Simulation summary

orthorhombic Rb$_{2}$CuTaSe$_{4}$ [Fddd, no. 70]
functional: r2SCAN+rVV10
rms atomic displacement of rubidium per Cartesian direction at 298 K: 0.161 Å
rms atomic displacement of copper per Cartesian direction at 298 K: 0.147 Å
rms atomic displacement of tantalum per Cartesian direction at 298 K: 0.112 Å
rms atomic displacement of selenium per Cartesian direction at 298 K: 0.143 Å

trirutile LiFe$_{2}$F$_{6}$ [P4$_{2}$nm, no. 102], temperature: 300 K
functional: r2SCAN+U
frequency at 50% cumulative lattice thermal conductivity: 70 cm^-1
frequency at 90% cumulative lattice thermal conductivity: 171 cm^-1

Ba2V2O7 [P-1]
functional: DFT (r2SCAN)
constant-volume specific heat capacity at 298 K: 0.427 J g⁻¹ K⁻¹

monoclinic LaBi$_{3}$S$_{6}$ [P2$_{1}$/m, no. 11], temperature: 600 K
functional: r2SCAN+rVV10
lattice thermal conductivity: 0.87 W m-1 K-1
monoisotopic lattice thermal conductivity: 0.87 W m-1 K-1
lattice thermal conductivity at a crystallite size of 100 nm: 0.78 W m-1 K-1
thermal diffusivity of the lattice: 0.55 mm²/s
heat capacity at constant volume (C$_{v}$): 1.57 MJ/(m³ K)
heat-capacity-weighted anharmonic linewidth (% of frequency): 7.6